According to LAK with a full core hole on r2SCAN geometries, an O atom (neighbours Ga at 1.83 Å (which has 4 O), Ga at 1.84 Å (4 O), In at 2.33 Å (4 O); 3.62 Å from the defect) at an O vacancy (charge 0; the missing O was bonded to 1 In, 1 Ga and 1 Zn; nearest metals Zn at 1.5 Å, In at 1.6 Å, Ga at 2.6 Å, Ga at 3.3 Å and In at 3.7 Å) in amorphous InGaZnO₄ quenched at 3 K/ps (remark: such values missed their lab check; a learned potential made the glass) has an O K-edge NEXAFS onset shift referenced to the same atom without the defect of -0.31 eV and an O K-edge XAS centroid shift vs. the same atom in the defect-free structure of -0.01 eV.
According to r2SCAN with half a core hole, an O atom (neighbours In at 2.03 Å (which has 5 O), In at 2.04 Å (5 O), In at 2.16 Å (6 O); 3.88 Å from the defect) at an O vacancy (charge 0; the missing O was bonded to 1 In and 2 Ga; nearest metals In at 1.4 Å, Ga at 1.8 Å, Ga at 2.3 Å, In at 3.5 Å and In at 3.5 Å) in amorphous 3:1:1 indium-gallium-zinc oxide (remark: such values missed their lab check; a learned potential made the glass; it may ionize in a larger cell) has an O K-edge NEXAFS onset shift referenced to the same atom without the defect of -0.40 eV and an O K-edge XAS centroid shift vs. the same atom in the defect-free structure of 0.26 eV.
At the r2SCAN with a full core hole level, an O atom (neighbours Ga at 2.00 Å (which has 5 O), In at 2.03 Å (5 O), In at 2.22 Å (6 O); 2.71 Å from the defect) at an O vacancy (charge 0; the missing O was bonded to 2 In and 1 Ga; nearest metals In at 1.7 Å, Ga at 1.9 Å, In at 2.4 Å, In at 3.4 Å and In at 3.4 Å) in amorphous InGaO_x (In/Ga = 2/1) (remark: such values missed their lab check; a learned potential made the glass; it may ionize in a larger cell) shows an O K-edge NEXAFS onset shift referenced to the same atom without the defect of -0.53 eV and an O K-edge XAS centroid shift vs. the same atom in the defect-free structure of -0.08 eV.
According to r2SCAN with a full core hole, an O atom (neighbours Ga at 1.78 Å (which has 4 O), Zn at 1.95 Å (5 O), Zn at 1.97 Å (4 O); 3.54 Å from the defect) at an O vacancy (charge 0; the missing O was bonded to 3 Ga and 1 Zn; nearest metals Ga at 1.6 Å, Ga at 1.8 Å, Ga at 2.1 Å, Zn at 2.7 Å and Ga at 3.5 Å) in amorphous GaZnO_x (Ga/Zn = 5/1) (remark: such values missed their lab check; a learned potential made the glass) has an O K-edge NEXAFS onset shift referenced to the same atom without the defect of -0.10 eV and an O K-edge XAS centroid shift vs. the same atom in the defect-free structure of 0.01 eV.
At the r2SCAN with half a core hole level, an O atom (neighbours In at 2.17 Å (which has 6 O), In at 2.19 Å (5 O), In at 2.25 Å (5 O), In at 2.41 Å (6 O); 1.79 Å from the defect) at an O vacancy (charge +2; the missing O was bonded to 4 In; nearest metals In at 2.1 Å, In at 2.2 Å, In at 2.3 Å, In at 2.3 Å and In at 3.4 Å) in amorphous In-Zn oxide (In:Zn = 5:1) (remark: such values missed their lab check; a learned potential made the glass; includes a lasting rearrangement of the glass) shows an O K-edge NEXAFS onset shift referenced to the same atom without the defect of 0.22 eV and an O K-edge XAS centroid shift vs. the same atom in the defect-free structure of -0.61 eV.
At the r2SCAN with half a core hole level, an O atom (neighbours Ga at 1.85 Å (which has 4 O), Ga at 1.87 Å (4 O), Ga at 1.95 Å (5 O); 3.12 Å from the defect) at an O vacancy (charge 0; the missing O was bonded to 3 Ga; nearest metals Ga at 1.6 Å, Ga at 1.7 Å, Ga at 1.8 Å, Ga at 3.2 Å and Ga at 3.4 Å) in amorphous Ga2O3 (remark: such values missed their lab check; a learned potential made the glass) shows an O K-edge NEXAFS onset shift referenced to the same atom without the defect of 0.02 eV and an O K-edge XAS centroid shift vs. the same atom in the defect-free structure of -0.11 eV.
At the r2SCAN with half a core hole level, an O atom (of a hydroxyl; neighbours Zn at 2.04 Å (which has 4 O), Zn at 2.07 Å (4 O), In at 2.31 Å (6 O); H at 1.005 Å; 1.01 Å from the defect) at interstitial H (charge +1; as a hydroxyl; nearest metals Zn at 2.2 Å, Zn at 2.5 Å, In at 2.7 Å, In at 2.8 Å and Zn at 2.8 Å) in amorphous InZnO_x (In/Zn = 1/3) (remark: such values missed their lab check; a learned potential made the glass) shows an O K-edge NEXAFS onset shift referenced to the same atom without the defect of 1.65 eV and an O K-edge XAS centroid shift vs. the same atom in the defect-free structure of 1.21 eV.
According to r2SCAN with half a core hole, an O atom (neighbours Ga at 1.94 Å (which has 4 O), Zn at 2.00 Å (5 O), Zn at 2.03 Å (4 O), In at 2.17 Å (5 O); 2.52 Å from the defect) at an O vacancy (charge +2; the missing O was bonded to 1 In, 1 Ga and 2 Zn; nearest metals Ga at 2.2 Å, Zn at 2.2 Å, Zn at 2.3 Å, In at 2.5 Å and Zn at 2.9 Å) in amorphous 1:3:6 indium-gallium-zinc oxide (remark: such values missed their lab check; a learned potential made the glass) has an O K-edge NEXAFS onset shift referenced to the same atom without the defect of -0.01 eV and an O K-edge XAS centroid shift vs. the same atom in the defect-free structure of -0.12 eV.
According to LAK with a full core hole on r2SCAN geometries, an O atom (neighbours Ga at 1.84 Å (which has 4 O), Zn at 1.87 Å (3 O), Zn at 1.94 Å (4 O); 2.41 Å from the defect) at an O vacancy (charge +2; the missing O was bonded to 1 Ga and 3 Zn; nearest metals Zn at 2.1 Å, Zn at 2.2 Å, Zn at 2.3 Å, Ga at 2.4 Å and Zn at 3.5 Å) in amorphous Ga-Zn oxide (Ga:Zn = 1:5) (remark: such values missed their lab check; a learned potential made the glass; includes a lasting rearrangement of the glass) has an O K-edge NEXAFS onset shift referenced to the same atom without the defect of -0.24 eV and an O K-edge XAS centroid shift vs. the same atom in the defect-free structure of -0.01 eV.
At the LAK with a full core hole on r2SCAN geometries level, an O atom (of a hydroxyl; neighbours Zn at 1.90 Å (which has 4 O), Zn at 2.06 Å (4 O), In at 2.32 Å (6 O); H at 1.008 Å; 1.01 Å from the defect) at interstitial H (charge +1; as a hydroxyl; nearest metals Zn at 2.4 Å, Zn at 2.6 Å, Zn at 2.8 Å, Ga at 2.9 Å and In at 3.0 Å) in amorphous 1:1:2 indium-gallium-zinc oxide (remark: such values missed their lab check; a learned potential made the glass; includes a lasting rearrangement of the glass) shows an O K-edge NEXAFS onset shift referenced to the same atom without the defect of 2.33 eV and an O K-edge XAS centroid shift vs. the same atom in the defect-free structure of 1.08 eV.
At the r2SCAN with a full core hole level, an O atom (of a hydroxyl; neighbours Zn at 2.06 Å (which has 4 O), Zn at 2.15 Å (4 O), In at 2.25 Å (6 O); H at 0.973 Å; 0.97 Å from the defect) at interstitial H (charge +1; as a hydroxyl; nearest metals Zn at 2.4 Å, Zn at 2.5 Å, In at 2.6 Å, Ga at 2.6 Å and Ga at 2.8 Å) in amorphous 4:1:1 indium-gallium-zinc oxide (remark: such values missed their lab check; a learned potential made the glass) shows an O K-edge NEXAFS onset shift referenced to the same atom without the defect of 2.29 eV and an O K-edge XAS centroid shift vs. the same atom in the defect-free structure of 0.63 eV.
According to r2SCAN with a full core hole, an O atom (neighbours Ga at 1.86 Å (which has 4 O), Ga at 1.90 Å (4 O), Ga at 2.03 Å (5 O); 2.52 Å from the defect) at an O vacancy (charge +2; the missing O was bonded to 1 In and 2 Ga; nearest metals Ga at 2.6 Å, In at 2.6 Å, Ga at 2.8 Å, Ga at 3.0 Å and Ga at 3.2 Å) in amorphous 1:4:1 indium-gallium-zinc oxide (remark: such values missed their lab check; a learned potential made the glass) has an O K-edge NEXAFS onset shift referenced to the same atom without the defect of 0.40 eV and an O K-edge XAS centroid shift vs. the same atom in the defect-free structure of -0.28 eV.
According to LAK with a full core hole on r2SCAN geometries, an O atom (neighbours Zn at 1.94 Å (which has 4 O), Ga at 1.98 Å (5 O), Zn at 2.08 Å (4 O), Ga at 2.15 Å (5 O); 2.52 Å from the defect) at an O vacancy (charge +2; the missing O was bonded to 1 In and 2 Zn; nearest metals Zn at 2.0 Å, In at 2.0 Å, Zn at 2.1 Å, Ga at 3.5 Å and In at 3.7 Å) in amorphous 1:2:1 indium-gallium-zinc oxide (remark: such values missed their lab check; a learned potential made the glass; includes a lasting rearrangement of the glass) has an O K-edge NEXAFS onset shift referenced to the same atom without the defect of -0.49 eV and an O K-edge XAS centroid shift vs. the same atom in the defect-free structure of -0.08 eV.
According to LAK with a full core hole on r2SCAN geometries, an O atom (neighbours Ga at 1.90 Å (which has 4 O), Ga at 1.98 Å (4 O), Ga at 2.01 Å (4 O); 1.87 Å from the defect) at an O vacancy (charge +2; the missing O was bonded to 3 Ga; nearest metals Ga at 1.8 Å, Ga at 1.9 Å, Ga at 3.3 Å, Ga at 3.5 Å and Ga at 3.6 Å) in amorphous InGaO_x (In/Ga = 1/5) (remark: such values missed their lab check; a learned potential made the glass; includes a lasting rearrangement of the glass) has an O K-edge NEXAFS onset shift referenced to the same atom without the defect of 0.63 eV and an O K-edge XAS centroid shift vs. the same atom in the defect-free structure of -0.28 eV.